Relaxed structures from a DFT study of La on Zr's site next to P on Si's site in ZrSiO4 (I41/amd)

They can include metastable forms and reference structures, such as a clean host or a free molecule. Learned potentials proposed many of the starting structures, and made any amorphous part.

A periodic cell (LaO120PSi29Zr29, charge -2), relaxed in DD-r2SCAN (25.7% exact exchange):
180
Lattice="-9.8774 3.2925 -8.9279 3.2925 9.8774 8.9279 9.8774 -3.2925 -8.9279" pbc="T T T"
O 0.023 1.189 -15.962
O 1.123 3.294 -14.414
O 1.212 -0.037 -13.814
Zr 3.277 0.04 -13.379
Si -0.19 3.26 -13.331
O -3.118 1.95 -12.908
O 3.272 2.107 -12.947
P -2.275 3.149 -12.379
O 0.199 2.022 -12.296
O 0.138 4.502 -12.28
Zr 0.031 -0.006 -11.896
Si 3.297 3.315 -11.891
O 2.09 0.008 -11.46
O 4.508 0.041 -11.469
O 2.119 6.602 -11.478
O 4.525 3.307 -10.859
O -2.07 3.238 -10.846
O 2.13 3.306 -10.778
O -4.569 3.302 -10.66
Si 3.301 0.011 -10.404
Zr -6.468 3.302 -10.384
Zr 0.08 3.284 -10.373
Si 3.319 6.591 -10.409
O 6.553 -1.226 -10.052
O 0.009 1.199 -9.97
O 6.568 1.209 -10.034
O 0.065 5.359 -9.956
O -3.254 1.176 -9.351
O 3.297 1.219 -9.339
O -3.272 5.385 -9.277
O 3.313 5.378 -9.346
O 3.292 7.794 -9.342
Si 6.566 -0.016 -8.997
Zr -3.403 3.287 -9.031
Zr 3.31 3.3 -8.917
Si 0.015 6.584 -8.915
O -1.226 3.288 -8.56
O 5.377 3.303 -8.569
O -7.823 3.274 -8.473
O 1.204 3.273 -8.473
O -5.398 3.309 -8.381
O 7.785 -0.053 -7.963
O 1.22 0.003 -7.852
O 5.354 -0.044 -7.929
O -1.199 6.599 -7.855
O 5.372 6.62 -7.876
O 1.22 6.573 -7.84
Si -0.06 3.279 -7.457
Si 6.598 3.303 -7.518
Zr 3.284 0.003 -7.437
Si -6.641 3.303 -7.392
Zr -3.309 6.57 -7.419
Zr 3.301 6.587 -7.435
O -3.305 2.061 -7.017
O 3.271 2.084 -7.024
O -3.306 4.517 -6.99
O 3.258 4.499 -7.028
O 3.273 8.649 -7.008
O 6.572 2.008 -6.573
O 6.6 4.57 -6.544
O 6.579 -2.1 -6.391
O -0.07 2.064 -6.395
O -0.072 4.494 -6.394
O 0.031 8.649 -6.384
O -6.655 4.524 -6.337
Zr 6.571 -0.017 -6.1
Si -3.324 3.283 -5.977
Si 3.174 3.292 -5.957
Zr -0.003 6.559 -5.962
Zr 6.595 6.605 -5.956
Si 3.303 9.869 -5.958
Zr 0.012 -0.004 -5.943
Zr -6.673 6.602 -5.916
O 8.675 -0.003 -5.742
O 4.528 0.004 -5.552
O 2.11 0.014 -5.521
O -4.533 6.6 -5.515
O -2.088 6.6 -5.527
O 2.081 6.556 -5.517
O 4.5 6.577 -5.534
O -4.529 3.295 -4.897
O -2.121 3.274 -4.892
O 1.934 3.287 -4.945
O -2.042 9.879 -4.891
O 2.097 9.891 -4.889
O 8.871 3.216 -4.847
O 4.302 3.299 -4.839
Si 3.335 0.007 -4.455
Zr -0.057 3.277 -4.471
La 6.578 3.267 -4.457
Si -3.309 6.597 -4.473
Si 3.297 6.567 -4.458
Zr 0.026 9.82 -4.468
O 6.716 0.952 -4.091
O -0.01 5.356 -4.051
O 6.601 5.549 -4.08
O 0.032 7.765 -4.055
O -0.007 1.204 -4.047
O -6.595 7.815 -4.025
O 6.599 7.911 -3.992
O -3.299 1.2 -3.422
O 3.298 1.218 -3.397
O -3.291 5.379 -3.418
O 3.286 5.368 -3.38
O 9.883 5.364 -3.395
O -3.281 7.806 -3.403
O 3.307 7.783 -3.4
Si 0.019 0 -2.972
Zr -3.313 3.286 -3.01
Zr 9.922 3.261 -2.961
Si 0.018 6.561 -2.984
Si 6.596 6.683 -2.964
Zr -3.257 9.9 -2.964
Zr 3.268 3.277 -2.944
O -1.236 3.282 -2.553
O 1.187 3.294 -2.568
O -1.181 9.833 -2.562
O 1.248 9.817 -2.54
O -5.341 9.878 -2.538
O 5.302 3.303 -2.372
O 7.879 3.271 -2.38
O 1.209 -0.007 -1.905
O -1.198 6.578 -1.938
O 1.224 6.575 -1.914
O 5.385 6.614 -1.9
O 7.803 6.614 -1.895
Si -0.014 3.288 -1.497
Zr -3.277 6.591 -1.522
Zr 3.308 6.578 -1.484
Zr 9.889 6.567 -1.503
Si 0.025 9.857 -1.492
Si 6.593 3.29 -1.42
O -3.271 8.665 -1.059
O 3.325 8.654 -1.055
O -3.28 11.078 -1.075
O 3.224 2.093 -1.031
O 3.242 4.523 -1.029
O 9.933 4.504 -1.045
O 0.007 2.077 -0.438
O -0.003 4.504 -0.444
O 6.592 4.519 -0.371
O 0.003 8.646 -0.425
O 6.582 8.673 -0.419
Zr 0.024 0 -0.019
Si 3.282 3.301 0.023
Zr 0.02 6.58 -0.005
Zr 6.601 6.579 0.01
Si -3.283 9.884 0
Si 3.301 9.861 0.01
O -2.061 6.575 0.357
O 2.109 6.611 0.429
O 4.528 6.574 0.423
O 8.681 6.566 0.42
O 11.1 6.593 0.409
O 2.078 3.309 1.103
O 4.491 3.293 1.082
O 2.094 9.839 1.073
O -2.068 9.922 1.056
Zr 0.01 3.286 1.479
Si 3.324 6.588 1.491
Si 9.896 6.566 1.475
Zr 0.008 9.882 1.479
O 0.077 5.387 1.871
O 6.603 5.38 1.928
O 0.027 7.793 1.907
O 6.606 7.8 1.915
O 3.368 7.805 2.546
O 3.325 5.378 2.555
O -3.334 11.968 2.592
Si 0.127 6.575 2.964
Si 6.618 6.59 2.982
O -1.198 9.872 3.385
O 1.225 9.851 3.401
O 1.356 6.621 3.996
O 5.417 6.592 4.053
Zr 3.35 6.597 4.473
Si 0.006 9.857 4.455
O 3.325 8.672 4.883
O 6.625 8.656 5.508
O 2.079 9.877 6.998

A periodic cell (LaO120PSi29Zr29), relaxed in r2SCAN:
180
Lattice="-9.9343 3.3114 -8.9818 3.3114 9.9343 8.9818 9.9343 -3.3114 -8.9818" pbc="T T T"
O -0.006 1.027 -16.076
O 1.229 3.311 -14.289
O 1.21 -0.043 -13.884
Zr 3.31 -0.006 -13.468
P 0 3.311 -13.387
O -3.354 2.092 -13.036
O 3.351 2.088 -13.038
O -0.002 2.124 -12.402
O 0.002 4.499 -12.402
Si -3.319 3.315 -11.967
Si 3.319 3.308 -11.967
O 2.073 0.008 -11.563
O 2.093 6.605 -11.555
O 4.512 -0.009 -11.544
O -4.53 3.322 -10.886
O -2.082 3.314 -10.913
O 2.082 3.309 -10.913
O 4.53 3.301 -10.886
Si 3.285 -0.005 -10.483
Zr -6.63 3.307 -10.473
Si 3.315 6.607 -10.484
Zr 0 3.311 -10.423
O -0.012 1.214 -10.073
O 0.012 5.409 -10.073
O 6.59 -1.207 -10.045
O 6.584 1.222 -10.05
O -3.318 1.244 -9.422
O 3.262 1.217 -9.418
O -3.262 5.405 -9.418
O 3.318 5.379 -9.422
O 3.313 7.819 -9.41
Si 6.509 0.009 -8.97
Zr -3.322 3.331 -8.981
Zr 3.322 3.292 -8.981
Si 0.028 6.624 -8.994
Zr 3.309 9.907 -8.996
O -7.837 3.3 -8.565
O -1.214 3.314 -8.554
O 1.215 3.309 -8.554
O -5.405 3.323 -8.545
O 5.405 3.299 -8.545
O 1.181 -0.002 -7.914
O 5.266 0.001 -7.932
O -1.181 6.624 -7.914
O 1.24 6.604 -7.92
O 5.408 6.608 -7.909
O 7.636 0.009 -7.825
Zr 3.244 -0.011 -7.486
Si -6.629 3.314 -7.479
Si 0 3.311 -7.474
Si 6.629 3.309 -7.479
Zr -3.244 6.633 -7.486
Zr 3.325 6.57 -7.494
O -3.322 2.126 -7.068
O 3.301 2.072 -7.059
O 3.322 4.496 -7.068
O -3.301 4.55 -7.059
O 3.313 8.578 -7.023
O 6.616 -2.095 -6.394
O -0.003 2.091 -6.411
O 6.619 2.097 -6.393
O -6.618 4.525 -6.393
O 0.003 4.532 -6.411
O 6.637 4.53 -6.409
O 0.013 8.715 -6.419
Zr 6.537 0.003 -5.966
Si -3.315 3.335 -5.986
Si 3.316 3.288 -5.986
Zr -6.536 6.62 -5.966
Zr 0.028 6.624 -5.985
Zr 6.623 6.623 -5.985
Si 3.309 9.812 -5.983
O 2.063 -0.009 -5.554
O 4.495 -0.003 -5.559
O -4.495 6.626 -5.559
O -2.063 6.632 -5.554
O 2.099 6.572 -5.553
O 4.544 6.566 -5.55
O 8.705 0 -5.307
O -4.532 3.323 -4.91
O -2.096 3.321 -4.926
O 2.096 3.301 -4.926
O 4.532 3.299 -4.91
O 8.724 3.354 -4.902
O -2.094 9.932 -4.916
O 2.096 9.885 -4.9
Si 3.28 -0.007 -4.482
Zr 0 3.311 -4.501
Zr 6.624 3.318 -4.486
Si -3.28 6.629 -4.482
Si 3.321 6.585 -4.488
Zr -0.007 9.932 -4.49
O -0.004 1.213 -4.064
O 6.584 1.224 -4.056
O 0.004 5.41 -4.064
O 6.638 5.404 -4.061
O -6.58 7.842 -4.054
O 0.014 7.847 -4.08
O 6.608 7.842 -4.061
O -3.313 1.239 -3.401
O 3.297 1.211 -3.413
O -3.297 5.412 -3.413
O 3.313 5.384 -3.401
O 9.92 5.43 -3.424
O -3.311 7.849 -3.417
O 3.326 7.816 -3.424
Zr -3.316 3.323 -2.991
Zr 3.316 3.299 -2.991
Zr 9.942 3.368 -3.004
Si 0.006 6.634 -2.997
Si 6.623 6.623 -2.989
Zr -3.311 9.934 -2.992
Zr 3.304 9.877 -3.004
O -1.23 3.314 -2.622
O 1.23 3.309 -2.622
O 5.422 3.32 -2.562
O 7.861 3.303 -2.581
O -5.403 9.936 -2.574
O -1.22 9.932 -2.574
O 1.218 9.952 -2.573
O 1.224 -0.05 -1.939
O 5.403 6.61 -1.918
O 7.843 6.636 -1.918
O -1.224 6.673 -1.939
O 1.233 6.668 -1.937
Si 0 3.311 -1.563
Si 6.65 3.316 -1.501
Zr -3.304 6.627 -1.492
Zr 3.311 6.601 -1.489
Zr 9.935 6.644 -1.489
Si -0.003 9.95 -1.502
O 3.35 2.089 -1.068
O 3.344 4.518 -1.063
O 9.944 4.534 -1.083
O -3.318 8.717 -1.072
O 3.302 8.711 -1.083
O -3.305 11.152 -1.072
O 0 2.019 -0.596
O 0 4.603 -0.596
O 6.677 4.538 -0.436
O -0.001 8.738 -0.428
O 6.569 8.707 -0.436
Si 3.425 3.303 0.012
Zr 6.623 6.623 0
Zr 0.002 6.65 -0.014
Si -3.311 9.934 0
Si 3.283 9.933 -0.012
O -2.097 6.634 0.417
O 2.1 6.627 0.416
O 4.532 6.606 0.432
O 8.714 6.64 0.432
O 11.146 6.618 0.416
O 4.668 3.31 1.05
O -2.096 9.949 1.072
O 2.071 9.953 1.062
O 2.299 3.303 1.157
La 0 3.311 1.484
Si 3.309 6.616 1.499
Si 9.937 6.629 1.499
Zr -0.013 9.988 1.488
O 6.64 5.406 1.923
O 0.006 5.595 1.888
O 6.606 7.839 1.923
O -0.001 7.979 1.959
O 3.319 5.406 2.588
O 3.299 7.842 2.563
O -3.325 12.027 2.572
Si 6.623 6.623 2.994
Si 0.003 6.745 2.999
Zr 3.284 9.933 2.997
O -1.232 9.991 3.432
O 1.212 9.985 3.429
O 5.405 6.625 4.066
O 1.216 6.672 4.082
Zr 3.318 6.625 4.491
Si -0.009 9.972 4.493
O 3.297 8.71 4.902
O 6.623 8.708 5.565
Si 3.306 9.923 5.985
O 2.079 9.889 7.045

A periodic cell (LaO120PSi29Zr29, charge -2), relaxed in r2SCAN:
180
Lattice="-9.9343 3.3114 -8.9818 3.3114 9.9343 8.9818 9.9343 -3.3114 -8.9818" pbc="T T T"
O 0.024 1.197 -16.059
O 1.131 3.313 -14.501
O 1.22 -0.037 -13.898
Zr 3.296 0.039 -13.46
Si -0.19 3.279 -13.412
O -3.143 1.962 -12.985
O 3.29 2.117 -13.026
P -2.287 3.169 -12.454
O 0.2 2.033 -12.371
O 0.14 4.529 -12.356
Zr 0.031 -0.006 -11.968
Si 3.317 3.334 -11.963
O 2.101 0.007 -11.53
O 4.535 0.041 -11.54
O 2.129 6.641 -11.548
O -2.081 3.26 -10.909
O 4.552 3.326 -10.923
O 2.141 3.324 -10.843
O -4.593 3.322 -10.725
Si 3.32 0.01 -10.467
Si 3.337 6.629 -10.472
Zr -6.504 3.32 -10.445
Zr 0.08 3.303 -10.433
O 6.591 -1.233 -10.113
O 6.606 1.218 -10.095
O 0.01 1.207 -10.031
O 0.065 5.39 -10.017
O -3.274 1.185 -9.408
O 3.315 1.226 -9.395
O 3.331 5.408 -9.402
O 3.31 7.84 -9.398
O -3.291 5.415 -9.334
Si 6.605 -0.016 -9.051
Zr -3.424 3.306 -9.083
Zr 3.33 3.318 -8.971
Si 0.015 6.622 -8.969
O -1.234 3.307 -8.611
O 5.407 3.321 -8.621
O -7.869 3.292 -8.525
O 1.212 3.293 -8.524
O -5.428 3.327 -8.432
O 7.831 -0.052 -8.01
O 5.384 -0.043 -7.976
O 1.228 0.003 -7.899
O -1.208 6.637 -7.902
O 1.228 6.61 -7.887
O 5.402 6.657 -7.924
Si 6.636 3.322 -7.562
Zr 3.303 0.002 -7.482
Si -0.06 3.298 -7.501
Zr -3.328 6.607 -7.463
Zr 3.321 6.625 -7.48
Si -6.68 3.321 -7.436
O -3.324 2.072 -7.061
O 3.291 2.094 -7.067
O 3.278 4.525 -7.071
O 3.291 8.698 -7.051
O -3.325 4.543 -7.034
O 6.61 2.019 -6.61
O 6.638 4.596 -6.581
O 6.618 -2.11 -6.43
O -0.07 2.075 -6.433
O -6.693 4.55 -6.376
O -0.072 4.521 -6.432
O 0.031 8.699 -6.422
Zr 6.609 -0.015 -6.135
Zr 0.012 -0.004 -5.979
Si -3.342 3.302 -6.012
Si 3.194 3.311 -5.993
Zr -6.711 6.64 -5.952
Zr -0.003 6.597 -5.997
Zr 6.632 6.641 -5.992
Si 3.322 9.926 -5.995
O 8.726 -0.002 -5.777
O 2.121 0.014 -5.554
O 4.555 0.004 -5.585
O -2.099 6.638 -5.562
O 2.092 6.593 -5.552
O 4.527 6.614 -5.568
O -4.56 6.637 -5.549
O 1.946 3.306 -4.974
O 8.918 3.234 -4.877
O -4.555 3.314 -4.926
O -2.132 3.293 -4.922
O 4.332 3.317 -4.869
O -2.054 9.936 -4.92
O 2.108 9.948 -4.918
Si 3.353 0.007 -4.482
Zr -0.056 3.296 -4.498
La 6.617 3.286 -4.484
Si -3.328 6.635 -4.5
Si 3.317 6.605 -4.485
Zr 0.026 9.877 -4.496
O 6.748 0.962 -4.111
O -0.008 1.212 -4.072
O -0.01 5.386 -4.075
O 6.639 5.577 -4.104
O 0.032 7.812 -4.079
O -6.634 7.861 -4.049
O 6.637 7.956 -4.018
O -3.319 1.208 -3.442
O 3.318 1.226 -3.417
O -3.31 5.409 -3.438
O 3.305 5.397 -3.4
O 9.939 5.394 -3.416
O 3.326 7.828 -3.421
O -3.3 7.852 -3.423
Si 0.019 0 -2.989
Zr -3.332 3.305 -3.028
Zr 3.29 3.296 -2.963
Zr 9.977 3.28 -2.979
Si 0.018 6.599 -3.001
Si 6.634 6.72 -2.982
Zr -3.276 9.957 -2.983
O -1.242 3.301 -2.569
O 1.196 3.313 -2.584
O -5.371 9.935 -2.554
O -1.19 9.889 -2.577
O 1.255 9.875 -2.556
O 5.333 3.321 -2.389
O 7.924 3.29 -2.397
O 1.217 -0.008 -1.916
O -1.206 6.616 -1.949
O 1.232 6.613 -1.925
O 5.415 6.65 -1.911
O 7.848 6.651 -1.907
Si -0.012 3.307 -1.507
Zr -3.295 6.629 -1.531
Zr 3.327 6.616 -1.493
Zr 9.946 6.605 -1.512
Si 0.024 9.913 -1.501
Si 6.631 3.309 -1.429
O 9.99 4.531 -1.051
O -3.291 8.714 -1.066
O 3.344 8.703 -1.062
O -3.298 11.143 -1.082
O 3.244 2.103 -1.037
O 3.262 4.549 -1.036
O 0.007 2.088 -0.441
O -0.001 4.531 -0.447
O 6.63 4.546 -0.374
O 0.003 8.695 -0.427
O 6.62 8.722 -0.421
Zr 0.024 0 -0.02
Si 3.301 3.32 0.023
Zr 0.02 6.618 -0.005
Zr 6.639 6.617 0.011
Si -3.302 9.94 0
Si 3.32 9.918 0.01
O -2.072 6.613 0.36
O 2.12 6.649 0.432
O 4.555 6.612 0.425
O 8.73 6.605 0.422
O 11.165 6.631 0.411
O 2.091 3.328 1.11
O 4.519 3.312 1.089
O 2.105 9.897 1.079
O -2.08 9.979 1.062
Zr 0.01 3.304 1.485
Si 3.343 6.626 1.501
Si 9.953 6.605 1.484
Zr 0.008 9.939 1.488
O 0.077 5.417 1.881
O 6.641 5.41 1.938
O 0.025 7.839 1.918
O 6.643 7.846 1.927
O 3.344 5.408 2.571
O 3.387 7.851 2.561
O -3.353 12.034 2.608
Si 0.126 6.613 2.981
Si 6.656 6.627 3
O -1.207 9.929 3.405
O 1.232 9.908 3.42
O 1.364 6.659 4.02
O 5.446 6.63 4.078
Zr 3.368 6.635 4.5
Si 0.006 9.914 4.482
O 3.343 8.721 4.911
O 6.664 8.705 5.543
O 2.088 9.934 7.04

A periodic cell (LaO120PSi29Zr29, charge +1, net moment 1 μB), relaxed in HSEsol:
180
Lattice="-9.8606 3.2869 -8.9047 3.2869 9.8606 8.9047 9.8606 -3.2869 -8.9047" pbc="T T T"
O 0.029 0.84 -16
O 1.218 3.264 -14.169
O 1.189 -0.031 -13.73
Zr 3.286 -0.006 -13.351
P 0.001 3.284 -13.261
O -3.348 2.082 -12.923
O 3.329 2.071 -12.935
O 0.01 2.117 -12.264
O 0.003 4.472 -12.294
Si -3.295 3.296 -11.859
Si 3.295 3.281 -11.865
O 2.061 0.011 -11.462
O 4.482 -0.019 -11.453
O 2.076 6.591 -11.442
O -4.497 3.305 -10.779
O -2.066 3.288 -10.808
O 2.068 3.279 -10.809
O 4.496 3.269 -10.785
Si 3.266 -0.016 -10.391
Zr -6.568 3.279 -10.39
Si 3.289 6.585 -10.377
Zr -0.003 3.299 -10.327
O 6.554 -1.198 -9.967
O -0.011 1.211 -9.977
O 6.532 1.213 -9.97
O 0.012 5.375 -9.993
O -3.307 1.235 -9.322
O 3.246 1.197 -9.328
O 3.298 5.341 -9.339
O -3.245 5.366 -9.327
O 3.292 7.776 -9.262
Si 6.467 0.008 -8.893
Zr 3.296 3.239 -8.918
Zr -3.303 3.305 -8.895
Si 0.033 6.577 -8.911
O -7.808 3.238 -8.518
O -5.384 3.301 -8.477
O -1.207 3.305 -8.485
O 1.209 3.292 -8.488
O 5.358 3.28 -8.476
O 5.236 -0.006 -7.853
O 1.175 0.001 -7.835
O 7.591 0.009 -7.752
O 1.235 6.535 -7.834
O -1.173 6.585 -7.836
O 5.361 6.572 -7.841
Zr 3.323 6.426 -7.452
Zr 3.226 -0.025 -7.419
Si -6.61 3.284 -7.423
Si 0.002 3.299 -7.412
Si 6.579 3.281 -7.416
Zr -3.236 6.581 -7.429
O 3.281 2.043 -7.012
O -3.302 2.107 -7.012
O 3.279 4.442 -7.009
O -3.284 4.517 -7.007
O 3.034 8.335 -6.645
O -0.005 2.086 -6.356
O 0.016 4.515 -6.351
O 6.588 4.496 -6.35
O 0.026 8.661 -6.357
O 6.581 -2.073 -6.336
O 6.568 2.079 -6.333
O -6.604 4.489 -6.34
Zr 6.485 0.005 -5.912
Si 3.292 3.233 -5.93
Si -3.296 3.309 -5.936
Zr -6.493 6.569 -5.915
Zr -0.019 6.596 -5.942
Zr 6.595 6.568 -5.932
Si 3.239 9.742 -5.836
O 2.046 -0.009 -5.513
O 4.46 -0.007 -5.521
O 4.537 6.464 -5.513
O -4.468 6.575 -5.522
O -2.056 6.584 -5.512
O 2.124 6.629 -5.514
O 8.642 -0.03 -5.258
O -4.507 3.297 -4.865
O -2.082 3.307 -4.881
O 2.079 3.267 -4.879
O 4.5 3.27 -4.863
O 8.66 3.319 -4.853
O -2.087 9.858 -4.866
O 2.053 9.924 -4.785
Zr -0.002 3.298 -4.474
Si 3.255 -0.008 -4.445
Zr 6.58 3.292 -4.448
Si -3.268 6.581 -4.441
Si 3.363 6.565 -4.428
Zr -0.034 9.875 -4.435
O -0.008 1.219 -4.06
O 0.049 5.397 -4.059
O 0.01 7.803 -4.054
O 6.539 1.217 -4.026
O 6.603 5.361 -4.03
O -6.537 7.787 -4.018
O 6.554 7.781 -4.034
O -3.289 1.231 -3.369
O 3.277 1.203 -3.379
O -3.278 5.371 -3.378
O 3.264 5.355 -3.381
O 9.84 5.389 -3.384
O -3.293 7.791 -3.379
O 3.336 7.786 -3.384
Zr -3.295 3.301 -2.967
Zr 3.293 3.272 -2.968
Zr 9.864 3.345 -2.975
Si 0.016 6.599 -2.972
Si 6.573 6.571 -2.963
Zr -3.295 9.861 -2.963
Zr 3.275 9.833 -2.927
O -1.218 3.319 -2.615
O 1.221 3.301 -2.613
O 7.802 3.278 -2.562
O -1.222 9.861 -2.551
O 5.378 3.298 -2.548
O -5.367 9.897 -2.542
O 1.2 9.874 -2.531
O 1.21 -0.04 -1.956
O -1.21 6.61 -1.922
O 1.229 6.633 -1.91
O 5.357 6.552 -1.899
O 7.781 6.59 -1.89
Si 0.001 3.321 -1.561
Si 6.597 3.291 -1.488
Zr -3.277 6.575 -1.479
Zr 3.285 6.555 -1.463
Zr 9.843 6.595 -1.482
Si -0.018 9.875 -1.474
O 3.306 2.07 -1.066
O 3.316 4.484 -1.069
O 9.875 4.507 -1.071
O 3.277 8.649 -1.067
O -3.299 8.651 -1.067
O -3.276 11.07 -1.071
O -0.006 2.018 -0.607
O 0.007 4.566 -0.558
O 6.623 4.503 -0.423
O 6.523 8.633 -0.422
O -0.02 8.67 -0.404
Zr -0.011 0.021 -0.149
Si 3.386 3.279 0.008
Zr 0 6.597 -0.003
Zr 6.573 6.568 0.005
Si -3.283 9.862 -0.003
Si 3.259 9.861 0
O 4.496 6.549 0.421
O -2.083 6.578 0.405
O 2.083 6.571 0.408
O 8.656 6.594 0.422
O 11.078 6.568 0.388
O 4.617 3.283 1.049
O 2.263 3.282 1.149
O -2.086 9.874 1.076
O 2.052 9.879 1.064
La -0.003 3.237 1.486
Si 3.283 6.56 1.49
Si 9.877 6.588 1.48
Zr -0.014 9.903 1.482
O 6.586 5.359 1.902
O 0.006 5.512 1.873
O 6.55 7.774 1.902
O 0 7.891 1.93
O 3.275 7.78 2.545
O 3.29 5.36 2.576
O -3.335 11.935 2.556
Si 6.563 6.567 2.971
Si 0.004 6.667 2.974
Zr 3.261 9.861 2.955
O -1.216 9.912 3.394
O 1.205 9.902 3.391
O 5.357 6.57 4.044
O 1.207 6.611 4.06
Zr 3.288 6.576 4.454
Si -0.004 9.896 4.455
O 3.271 8.648 4.827
O 6.575 8.644 5.526
Si 3.279 9.857 5.886
O 2.061 9.821 6.95

A periodic cell (LaO120PSi29Zr29), relaxed in HSEsol:
180
Lattice="-9.8606 3.2869 -8.9047 3.2869 9.8606 8.9047 9.8606 -3.2869 -8.9047" pbc="T T T"
O -0.007 1.021 -15.946
O 1.223 3.287 -14.17
O 1.202 -0.042 -13.759
Zr 3.285 -0.007 -13.352
P 0 3.287 -13.273
O -3.33 2.076 -12.93
O 3.327 2.071 -12.932
O -0.001 2.107 -12.291
O 0.001 4.466 -12.291
Si -3.295 3.29 -11.864
Si 3.295 3.283 -11.864
O 2.058 0.009 -11.47
O 4.48 -0.01 -11.451
O 2.077 6.554 -11.463
O -4.497 3.298 -10.785
O -2.065 3.291 -10.814
O 2.065 3.283 -10.814
O 4.497 3.276 -10.785
Si 3.261 -0.005 -10.392
Zr -6.581 3.283 -10.383
Si 3.29 6.556 -10.394
Zr 0 3.287 -10.334
O 6.542 -1.198 -9.965
O -0.012 1.205 -9.994
O 6.535 1.214 -9.969
O 0.012 5.368 -9.994
O -3.293 1.238 -9.335
O 3.238 1.208 -9.329
O 3.293 5.336 -9.335
O -3.238 5.366 -9.329
O 3.288 7.759 -9.322
Si 6.461 0.008 -8.892
Zr -3.297 3.308 -8.903
Zr 3.297 3.266 -8.903
Si 0.028 6.575 -8.917
Zr 3.285 9.83 -8.919
O -7.78 3.275 -8.498
O -5.364 3.299 -8.478
O -1.206 3.29 -8.487
O 1.206 3.284 -8.487
O 5.364 3.274 -8.478
O 5.229 0 -7.854
O 1.172 -0.001 -7.84
O -1.171 6.575 -7.84
O 1.232 6.555 -7.846
O 5.368 6.558 -7.835
O 7.581 0.009 -7.749
Zr 3.22 -0.011 -7.42
Si -6.58 3.29 -7.415
Si 0 3.287 -7.41
Si 6.581 3.284 -7.415
Zr 3.3 6.519 -7.429
Zr -3.22 6.584 -7.42
O -3.298 2.111 -7.014
O 3.277 2.056 -7.005
O -3.277 4.518 -7.005
O 3.298 4.462 -7.014
O 3.289 8.516 -6.972
O 0.012 8.65 -6.358
O 6.567 -2.079 -6.332
O -0.003 2.074 -6.35
O 6.569 2.081 -6.331
O -6.569 4.492 -6.331
O 0.003 4.499 -6.35
O 6.587 4.497 -6.348
Zr 6.488 0.003 -5.913
Si -3.291 3.311 -5.934
Si 3.292 3.262 -5.934
Zr -6.488 6.571 -5.913
Zr 0.028 6.575 -5.934
Zr 6.574 6.574 -5.934
Si 3.284 9.739 -5.932
O 2.045 -0.009 -5.512
O 4.46 -0.003 -5.518
O 2.084 6.524 -5.513
O 4.511 6.518 -5.51
O -4.46 6.576 -5.518
O -2.045 6.582 -5.512
O 8.638 0 -5.265
O -4.499 3.299 -4.861
O -2.08 3.297 -4.877
O 2.08 3.276 -4.877
O 4.499 3.275 -4.861
O 8.659 3.329 -4.854
O 2.08 9.812 -4.852
O -2.078 9.858 -4.866
Zr 0 3.287 -4.462
Si 3.297 6.537 -4.45
Zr -0.006 9.858 -4.452
Si 3.254 -0.006 -4.443
Zr 6.575 3.293 -4.448
Si -3.254 6.58 -4.443
O 0.015 7.789 -4.052
O -0.005 1.204 -4.035
O 6.533 1.215 -4.027
O 0.005 5.369 -4.035
O 6.589 5.363 -4.033
O -6.53 7.784 -4.025
O 6.559 7.784 -4.033
O -3.288 1.229 -3.365
O 3.271 1.203 -3.376
O 3.288 5.344 -3.365
O -3.271 5.371 -3.376
O 9.846 5.388 -3.388
O -3.286 7.791 -3.38
O 3.302 7.759 -3.388
Zr -3.291 3.298 -2.964
Zr 3.292 3.275 -2.964
Zr 9.868 3.342 -2.978
Si 0.006 6.585 -2.971
Si 6.574 6.574 -2.964
Zr 3.28 9.806 -2.978
Zr -3.287 9.861 -2.966
O -1.221 3.289 -2.606
O 1.222 3.284 -2.606
O 7.803 3.278 -2.566
O -5.362 9.862 -2.559
O -1.211 9.859 -2.559
O 1.21 9.88 -2.558
O 5.381 3.297 -2.547
O 1.216 -0.052 -1.916
O -1.215 6.625 -1.916
O 1.225 6.621 -1.914
O 5.363 6.561 -1.895
O 7.785 6.587 -1.895
Si 0 3.287 -1.549
Si 6.6 3.292 -1.487
Zr -3.28 6.578 -1.478
Zr 3.287 6.553 -1.477
Zr 9.861 6.594 -1.477
Si -0.003 9.878 -1.489
O 3.326 2.073 -1.064
O 3.319 4.485 -1.06
O 9.87 4.501 -1.08
O 3.278 8.646 -1.081
O -3.294 8.652 -1.07
O -3.28 11.069 -1.07
O 0 2.001 -0.586
O 0.001 4.573 -0.586
O 6.627 4.506 -0.424
O 6.52 8.642 -0.424
O -0.001 8.675 -0.418
Si 3.399 3.278 0.013
Zr 0.002 6.604 -0.015
Zr 6.574 6.574 0
Si -3.287 9.861 0
Si 3.259 9.86 -0.013
O -2.081 6.585 0.407
O 2.084 6.579 0.405
O 4.499 6.556 0.421
O 8.649 6.591 0.421
O 11.063 6.568 0.405
O 4.632 3.286 1.05
O -2.081 9.876 1.07
O 2.055 9.88 1.059
O 2.28 3.278 1.155
La 0 3.287 1.47
Si 3.285 6.566 1.486
Si 9.863 6.581 1.486
Zr -0.013 9.915 1.475
O 6.591 5.366 1.9
O 0.007 5.552 1.864
O 6.557 7.782 1.9
O -0.002 7.919 1.932
O 3.275 7.784 2.547
O 3.294 5.365 2.572
O -3.3 11.937 2.557
Si 6.574 6.574 2.969
Si 0.003 6.695 2.972
Zr 3.259 9.859 2.97
O -1.224 9.916 3.395
O 1.203 9.91 3.392
O 5.365 6.576 4.038
O 1.207 6.623 4.053
Zr 3.293 6.576 4.453
Si -0.01 9.897 4.455
O 3.272 8.645 4.853
O 6.573 8.644 5.525
Si 3.281 9.849 5.933
O 2.062 9.813 6.991
